Simulation summary

| Crystal | Functional | Remark | Result |
|---|---|---|---|
| Im-3m Fe(111) on P6/mmm AlB2(0001) | r2SCAN+rVV10 | - | work of separation 3.73 J/m²; shortest distance across 2.35 Å; contact potential -0.164 eV |
| titanium digermanide (010)/CaMg₂As₂(0001) junction | r2SCAN+rVV10 | this method failed a lab check: work of separation | work of separation 0.852 J/m² |
| Fm-3m ScSe(100) on Cmc21 Bi2GeO5(100) | r2SCAN+rVV10 | this method failed a lab check: work of separation | work of separation 2.33 J/m² |
| Pt₃Si(110)/hexagonal gallium nitride (10-10) junction | r2SCAN+rVV10 | this method failed a lab check: work of separation | work of separation 2.46 J/m² |
| Pb(111) on TaN(11−20) (ε-TaN structure) | r2SCAN+rVV10 | - | work of separation 0.820 J/m²; work of adhesion (at most twice the metal's surface energy) 0.817 J/m²; contact angle 41.0 degrees; spacing 2.60 Å |
| lead sulfide (100)/lithium orthotantalate (001) junction | r2SCAN+rVV10 | - | work of separation 0.702 J/m²; shortest distance across 2.69 Å; interface dipole -0.351 eV |
| cubic strontium zirconate (100)/BST50(110) [perovskite (100)] junction | r2SCAN+rVV10 | - | work of separation 3.08 J/m²; shortest distance across 1.93 Å; interface dipole -2.70 eV |
| sodium chloride (100)/Sr₃As₄(110) junction | r2SCAN+rVV10 | - | work of separation 0.309 J/m²; shortest distance across 2.96 Å; interface dipole -0.539 eV |
| F-43m SiC(110) on F-43m ZrCoBi(110) | r2SCAN+rVV10 | - | work of separation 3.01 J/m²; shortest distance across 2.01 Å; interface dipole 1.39 eV |
| Pt3Sn(111) on MgO(110) (rock salt structure) | r2SCAN+rVV10 | this method failed a lab check: a work of adhesion's change between two substrates | work of separation 1.77 J/m²; work of adhesion (at most twice the metal's surface energy) 1.77 J/m²; contact angle 87.8 degrees |
| C2/c Ta2O5(100) on Ima2 Ca2Ga2O5(010) | r2SCAN+rVV10 | - | work of separation 1.60 J/m²; shortest distance across 1.93 Å; interface dipole 1.25 eV |
| chromium sulfide bromide (001)/lead telluride (100) junction | r2SCAN+rVV10 | - | work of separation 0.263 J/m²; shortest distance across 3.51 Å; interface dipole 0.303 eV |